Computed values

Compound	Space group	Case	Theory	Remark	Result
Hf2TiSe4Te2	No. 8	-	rVV10	-	mean atomic volume 27 Å³/atom
Rb3FeO3	No. 12	magnesium dopant on an iron site (Mg_Fe), 1 in 6	HSE06	-	ΔE_sub 0.5 eV
Y2Co12P7	No. 174	tantalum dopant on an yttrium site (Ta_Y) (15-fold site), 1 in 4	PBEsol	-	ΔE_sub 1.8 eV
Hf3Ti3Ge2Si	No. 189	-	vdW-DF3-opt2	doubtful: it includes the strain energy of another functional's geometry	heat of formation -0.7 eV/atom